formula  symmetry  case  method  remark  result
Y3Pd12Ag  P4/mmm  neutral Ag-on-Y antisite (site 2 of 2), 32-atom cell  PBEsol  -  electronic density of states near the Fermi level (within about 0.4 eV) 0.763 states/eV per atom
HfVGaN  P-3m1, #164  neutral antisite Hf on the Ga sublattice (Hf(Ga)), 32-atom supercell  MS-B86bl  -  electronic density of states near the Fermi level (within about 0.4 eV) 0.520 states/eV per atom
CsMo3S3  P63/m  Ru substituting for Mo, 1 in 12  PBEsol  doubtful: the moment doesn't fit the electron count, so bands are partly filled on this k-mesh  total magnetization of the cell 1.331 Bohr magnetons; maximum local spin moment 0.377 Bohr magnetons
Ba2AuSe (001) surface  Pmmn, #59  d_slab = 9.4 Å  LDA  -  vacuum work function 1.69 eV